Computed values

Calculations on a (100) film of Ti2Nb3Ru5 (about 13 Å thick ({211} on the underlying cubic axes), with Ni for the outermost Ru) with HSE06 hybrid DFT yield a density of states N(E) averaged over approximately EF ± 0.2 eV of 0.377 states/eV per atom.
With MS0, we obtain for RuRh8 in I4/mmm a density of states N(E) averaged over approximately EF ± 0.2 eV of 0.967 states/eV per atom.
With DFT (PBEsol), we obtain for a (101̄0) slab of Cu₂Al (approximately 11 Å thick, {211} in cubic notation, with indium replacing the outermost aluminum) a density of states N(E) averaged over approximately EF ± 0.2 eV of 0.315 states/eV per atom.
Calculations on the WMo₂Ge₄Si₂ (110) surface in Fmm2 (thickness t = 8.0 Å) with DFT (PBEsol) yield a density of states N(E) averaged over approximately EF ± 0.2 eV of 0.508 states/eV per atom.
Calculations on the CoCuSn₂ (101̄0) surface in P3̄m1 (thickness t = 10.3 Å) with DFT-LDA yield a density of states N(E) averaged over approximately EF ± 0.2 eV of 0.772 states/eV per atom.
Calculations on the Pd₅Au₂Zn₂ (100) surface in C2/m (thickness t = 11.2 Å) with vdW-DF3-opt1 yield a density of states N(E) averaged over approximately EF ± 0.2 eV of 0.529 states/eV per atom.
With DFT (PBEsol), we obtain for the (010) surface of Sr2AuCu in P21/m (6.7 Å film) a density of states N(E) averaged over approximately EF ± 0.2 eV of 0.546 states/eV per atom.
Calculations on the SrScSn (100) surface in P4/nmm (thickness t = 11.9 Å) with MS1 yield a density of states N(E) averaged over approximately EF ± 0.2 eV of 1.350 states/eV per atom.
Calculations on the HfAs (110) surface in Cmcm (thickness t = 10.0 Å) with HSE06 hybrid DFT yield a density of states N(E) averaged over approximately EF ± 0.2 eV of 0.395 states/eV per atom.
Calculations on the Fe₄Ir (110) surface in I4/m (thickness t = 9.1 Å) with HSE06 hybrid DFT yield a density of states N(E) averaged over approximately EF ± 0.2 eV of 0.309 states/eV per atom, a spin polarization P close to the Fermi level of -29.68 % and a max. atomic spin moment ms of 3.368 μB.
Calculations on the Nb₂WMo₆ (110) surface in C2/m (thickness t = 8.4 Å) with BEEF-vdW yield a density of states N(E) averaged over approximately EF ± 0.2 eV of 0.922 states/eV per atom.
With r2SCAN meta-GGA, we obtain for the HfAuAl (112̄0) surface in P6̄m2 (thickness t = 11.0 Å) a density of states N(E) averaged over approximately EF ± 0.2 eV of 0.686 states/eV per atom.
With DFT-LDA, we obtain for the IrPdGe₂ (100) surface in Pmn2₁ (thickness t = 7.3 Å) a density of states N(E) averaged over approximately EF ± 0.2 eV of 0.523 states/eV per atom.
With OFR2, we obtain for a (112̄0) slab of SrAu₂Ga₂Sn (~9 Å thick) a density of states N(E) averaged over approximately EF ± 0.2 eV of 0.432 states/eV per atom.
With r2SCAN meta-GGA, we obtain for the (100) surface of Pd7Ni5 in C2/m (16.3 Å film) a density of states N(E) averaged over approximately EF ± 0.2 eV of 0.801 states/eV per atom, a spin polarization P close to the Fermi level of -63.26 % and a max. atomic spin moment ms of 1.148 μB.
With r2SCAN meta-GGA, we obtain for a (001) slab of CaGaAl₂ (ca. 11 Å thick, in the ordered crystal's own setting) (remark: doubtful) a density of states N(E) averaged over approximately EF ± 0.2 eV of 0.393 states/eV per atom.
Calculations on a (001) slab of ScZnIn₂ (film thickness ca. 7 Å, {0001} surface in the underlying hexagonal setting, Ga substitution at the outermost In positions) with optB88-vdW yield a density of states N(E) averaged over approximately EF ± 0.2 eV of 0.625 states/eV per atom.
Calculations on the AgSbSe₃ (100) surface in C2/m (thickness t = 13.6 Å) with HSE12s yield a density of states N(E) averaged over approximately EF ± 0.2 eV of 0.450 states/eV per atom.
Calculations on the MgV₂Se₄ (010) surface in C2/m (thickness t = 8.5 Å) with DFT-LDA yield a density of states N(E) averaged over approximately EF ± 0.2 eV of 0.586 states/eV per atom.
Calculations on Sc₂RuZn₂ in I4/mmm with DFT (PBEsol) (remark: doubtful) yield a density of states N(E) averaged over approximately EF ± 0.2 eV of 0.315 states/eV per atom.
Calculations on the W₂RuNi₂Si₄ (112̄0) surface in P3m1 (thickness t = 3.9 Å) with DFT (PBEsol) (remark: doubtful: the average over energy may be far from the value at the Fermi level itself, and can even change the other way) yield a density of states N(E) averaged over approximately EF ± 0.2 eV of 0.784 states/eV per atom.
With DFT (PBEsol), we obtain for the PrFe₂Si₂ (101) surface in I4/mmm (thickness t = 3.6 Å) a density of states N(E) averaged over approximately EF ± 0.2 eV of 0.938 states/eV per atom, a spin polarization P close to the Fermi level of 51.42 % and a max. atomic spin moment ms of 0.757 μB.
Calculations on a (010) film of Sc3As2S (about 8 Å thick) with HSE06 hybrid DFT yield a density of states N(E) averaged over approximately EF ± 0.2 eV of 0.245 states/eV per atom.
Calculations on the marcasite-type RuN₂ (001) surface (thickness t = 4.0 Å) with WC yield a density of states N(E) averaged over approximately EF ± 0.2 eV of 0.519 states/eV per atom.